Computed values

C4H6ClLiO6 (P-1) was studied in r²SCAN+rVV10, where its frequency of the highest phonon mode equals 3177 cm-1, its ⟨ω_ph⟩ equals 980 cm-1, its first-moment Debye temperature equals 1880 K, its largest phonon band gap equals 1309 cm-1, its zero-point energy equals 182.3 meV per atom and its c_V(298 K) equals 1.01 J/(g K).
CuAuGa2O4 (P-6m2) was studied in r²SCAN, where its frequency of the highest phonon mode equals 757 cm-1, its zone-center wavenumber ν_LO of the highest longitudinal mode equals 757 cm-1, its ⟨ω_ph⟩ equals 336 cm-1, its first-moment Debye temperature equals 644 K, its largest phonon band gap equals 23 cm-1 and its zero-point energy equals 62.4 meV per atom.
Within r²SCAN, BaSi6N8 (Imm2) is found to have a frequency of the highest phonon mode of 1191 cm-1, a zone-center wavenumber ν_LO of the highest longitudinal mode of 1191 cm-1, a ⟨ω_ph⟩ of 559 cm-1, a first-moment Debye temperature of 1072 K, a largest phonon band gap of 53 cm-1 and a zero-point energy of 103.9 meV per atom.
Within r²SCAN, cubic Ni3Ga7 (#229) is found to have a frequency of the highest phonon mode of 303 cm-1, a ⟨ω_ph⟩ of 158 cm-1, a first-moment Debye temperature of 304 K, a largest phonon band gap of 0 cm-1, a zero-point energy of 29.4 meV per atom and a c_V(298 K) of 0.355 J/(g K).